compound & space group & functional & magnetic moment [μB/atom] \\
\hline
CuIrTi & P6$_{3}$/mmc & r²SCAN & 0.00 \\